First-principles data

According to HSE, CdSe in R3m has a calculated smallest direct band-gap energy Eg,dir of 1.56 eV, a calculated band gap in the presence of spin-orbit coupling of 1.43 eV and a calculated Eg^dir (with SOC) of 1.43 eV. In experiments on CdSe (P63mc), the band gap is 1.7 eV (300 K). In experiments on CdSe (phase not stated), the band gap is 1.74 eV (bulk, direct).
At the r²SCAN level, Eu5SiO4Cl6 in C2/c shows a stiffness coefficient c44 of 25.8 GPa, a stiffness coefficient c55 of 22.1 GPa, a stiffness coefficient c66 of 17.6 GPa, a stiffness coefficient c15 of 0.1 GPa, a stiffness coefficient c25 of -6.3 GPa and a stiffness coefficient c35 of 0.1 GPa.
According to r²SCAN, Ba8Fe3N8 in C2/m has a per-atom electron population of the occupied Ba(5p) states of 6.0, an EF-referenced center of mass of the occupied Ba 5p partial DOS of -13.71 eV, a per-atom electron population of the occupied Fe(3d) states of 6.3, an EF-referenced center of mass of the occupied Fe 3d partial DOS of -3.49 eV, a per-atom electron population of the occupied N(2p) states of 4.4 and an EF-referenced center of mass of the occupied N 2p partial DOS of -3.18 eV.
At the r²SCAN+rVV10 level, Cs4IrH6 in R-3c shows a bare intraband plasma frequency ħω_p of 2.05 eV, an energy of the lowest-lying plasmon of 1.39 eV, a spectral width of the transmission window above the plasmon of 1.95 eV, a solar absorptivity of the opaque material of 80 %, a luminous transmittance of a 10 nm thick film of 96 % and a width of the photon-energy range with hyperbolic dispersion of 0.01 eV.
At the r²SCAN level, LaAl12 in I4/mmm shows a Bader volume averaged over La sites of 22.5 Å^3 and a Bader volume averaged over Al sites of 17.3 Å^3.
At the r²SCAN level, Sc3AsTe2 in C2/m shows a per-atom electron population of the occupied Sc(3d) states of 1.9, an EF-referenced center of mass of the occupied Sc 3d partial DOS of -2.82 eV, a per-atom electron population of the occupied As(4s) states of 1.6, an EF-referenced center of mass of the occupied As 4s partial DOS of -11.68 eV, a per-atom electron population of the occupied As(4p) states of 4.1 and an EF-referenced center of mass of the occupied As 4p partial DOS of -3.58 eV.
At the r²SCAN level, CoIrGe in Pnma shows a magnetisation μ0M of 0.45 T and a P(EF) of -42 %.
At the r²SCAN level, Sr2Pt3Sn in R-3m shows a reflectance at 450 nm of 53 %, a reflectance at 550 nm of 61 %, a reflectance at 633 nm of 65 % and a reflectance at 650 nm of 66 %.
At the r²SCAN+rVV10 level, YScTe2 in R3m shows a per-atom electron population of the occupied Y(4d) states of 2.3, an EF-referenced center of mass of the occupied Y 4d partial DOS of -2.91 eV, a per-atom electron population of the occupied Sc(3d) states of 1.9, an EF-referenced center of mass of the occupied Sc 3d partial DOS of -2.95 eV, a per-atom electron population of the occupied Te(5s) states of 1.7 and an EF-referenced center of mass of the occupied Te 5s partial DOS of -12.75 eV.
According to r²SCAN, WAlSi in I4mm has an E_f of -0.18 eV/atom.
According to r²SCAN, Au4In3Sb3 in P3m1 has a minimum gold–indium bond distance d_min of 2.78 Å and a minimum gold–antimony bond distance d_min of 2.80 Å.
At the r²SCAN+rVV10 level, C6H8O2 in C2/m shows a ΔE(VB1–VB2) of 0.09 eV.